Simulation summary

Formula	Symmetry	Method	Result	measured
C<sub>16</sub>H<sub>14</sub>Br<sub>2</sub>N<sub>2</sub>O<sub>2</sub>	P2<sub>1</sub>/c, monoclinic	r2SCAN+rVV10	electrons per atom (filled shells, N 2p) 3.7; band centre from the valence band top (filled shells, N 2p) -5.85 eV; electrons per atom (filled shells, Br 4p) 5.0; band centre from the valence band top (filled shells, Br 4p) -2.29 eV	-
potassium nickel phosphide KNi<sub>2</sub>P<sub>2</sub>	C2/m, monoclinic	r²SCAN	unscreened plasma energy of free electrons 3.27 eV; least unscreened plasma energy over polarisations 0.53 eV; lowest plasmon 14.31 eV; plasmonic quality −ε1/ε2 at 633 nm 0.12; sunlight absorbed by an opaque piece 57 %; daylight through a 10 nm film 38 %	-
monoclinic RbK2CuF8	P2/m	r²SCAN	mean Bader basin volume (Rb) 26.2 Å³; mean Bader basin volume (K) 17.9 Å³; mean Bader basin volume (Cu) 6.4 Å³; mean Bader basin volume (F) 15.0 Å³	-
Rh-Ir-Pt compound Rh<sub>4</sub>IrPt<sub>4</sub>	I4/mmm, tetragonal	r²SCAN	volume 14.5 Å³/atom	-
Ta-Nb-Rh compound TaNb<sub>2</sub>Rh<sub>5</sub>	Pbam, orthorhombic	r²SCAN	absorption of a small sphere in water (400 to 700 nm) 8.5 μm²/μm³; absorption of a small sphere in water (700 to 1350 nm) 3.4 μm²/μm³	-
Ca2CuTaO6	P21/m	r²SCAN	plasma frequency 0.32 eV; rms Fermi velocity 1.15 ×10⁵ m/s; resistivity times mean free path 625 ×10⁻¹⁶ Ω m²; lowest plasma frequency 0.26 eV; highest plasma frequency 0.39 eV; resistivity times mean free path along best axis 433 ×10⁻¹⁶ Ω m²	-
C14H8O2N2Br2	P-1	r2SCAN with spin–orbit coupling	valence spin splitting 0.00 meV; valence spin splitting coefficient α 0.00 eV Å; conduction spin splitting 0.00 meV; conduction spin splitting coefficient α 0.00 eV Å	-
zirconium cobalt antimonide Zr<sub>6</sub>CoSb<sub>2</sub>	P-62m, hexagonal	r²SCAN	mean Bader basin volume (Zr) 17.9 Å³; mean Bader basin volume (Co) 22.4 Å³; mean Bader basin volume (Sb) 30.6 Å³	-
V-Pt-Zn compound VPt<sub>12</sub>Zn<sub>3</sub>	P4/mmm, tetragonal	r²SCAN	log moment slope with log volume 3.30; hydrostatic bulk modulus 240 GPa	-
tungsten phosphide W<sub>3</sub>P	I-42m, tetragonal	r²SCAN	absorption of a small sphere in water (400 to 700 nm) 10 μm²/μm³; absorption of a small sphere in water (700 to 1350 nm) 3.1 μm²/μm³	-
ordered Hf<sub>0.25</sub>Ti<sub>0.75</sub>	P6<sub>3</sub>/mmc, hexagonal	r²SCAN	permittivity at 633 nm (ε1) 2.0; permittivity at 633 nm (ε2) 27	-
CaZnSbH	P3m1	r²SCAN	electron density of states mass 1.1 m_e; effective density of conduction states at 300 K 2.9e+19 per cm³; distance to the next conduction band 0.68 eV; hole mass 0.29 m_e; hole density of states mass 0.55 m_e; effective density of valence states at 300 K 1e+19 per cm³	-
rubidium cobalt rhodium sulfide Rb<sub>3</sub>CoRh<sub>2</sub>S<sub>6</sub>	C2/m, monoclinic	r²SCAN	volume 20.5 Å³/atom	-
barium aluminum silicide Ba<sub>2</sub>Al<sub>3</sub>Si<sub>2</sub>	C2/m, monoclinic	r²SCAN	reflectance (450 nm) 49 %; reflectance (550 nm) 45 %; reflectance (633 nm) 46 %; reflectance (650 nm) 45 %	-
SrHf7O15	P-1	r²SCAN	calculated least direct gap 4.77 eV; calculated band gap with spin-orbit coupling 4.73 eV	-
barium zinc arsenide Ba<sub>2</sub>ZnAs<sub>2</sub>	Ibam, orthorhombic	HSE06	calculated least direct gap 1.33 eV; calculated band gap with spin-orbit coupling 1.11 eV	-
Ge2 La6 S3 Se1	C2/m, monoclinic	r2SCAN+rVV10	states at the Fermi level per eV per atom of its element (La 5d) 0.49; states at the Fermi level per eV per atom of its element (La 4f) 0.081; states at the Fermi level per eV per atom of its element (Ge 4s) 0.001; states at the Fermi level per eV per atom of its element (Ge 4p) 0.16; states at the Fermi level per eV per atom of its element (Se 4p) 0.050; states at the Fermi level per eV per atom of its element (S 3p) 0.047	-
lithium cobalt selenide LiCoSe<sub>2</sub>	P-3m1, trigonal	r²SCAN	electron mass (in the ab plane) 0.70 m_e; electron mass (along c) 0.98 m_e	-
Y-Ni-Zn-Sn compound YNi<sub>4</sub>ZnSn<sub>2</sub>	R-3m, rhombohedral	r²SCAN	resistivity times mean free path along worst axis 20.2 ×10⁻¹⁶ Ω m²	-
triclinic C13H12AgN3S2	P-1, No. 2	r2SCAN with spin–orbit coupling	valence spin splitting 0.00 meV; valence spin splitting coefficient α 0.00 eV Å; conduction spin splitting 0.00 meV; conduction spin splitting coefficient α 0.00 eV Å	-
SrTb2S4	Pnma	r²SCAN	shear modulus 33.4 GPa; Young's modulus 84.8 GPa; Poisson ratio 0.27; density 5.11 g/cm³; hydrostatic bulk modulus 59.9 GPa; universal anisotropy index 0.29	density 5.16 g/cm³ (CaFe2O4 type, X-ray density)
As2 O9 Pb2 V1	P2<sub>1</sub>/c, monoclinic	HSE06	calculated least direct gap 2.75 eV; calculated band gap with spin-orbit coupling 2.72 eV	-
LiSO3Br	C2/m	r2SCAN+rVV10 shifted to the HSE06 gap	refractive index at 589 nm (nearly perpendicular to the bc plane) 1.59; refractive index at 589 nm (along b) 1.61; refractive index at 589 nm (at 4° from c) 1.83	-
Zn-Ga compound Zn<sub>8</sub>Ga	I4/mmm, tetragonal	r²SCAN	resistivity times mean free path along worst axis 7.21 ×10⁻¹⁶ Ω m²	-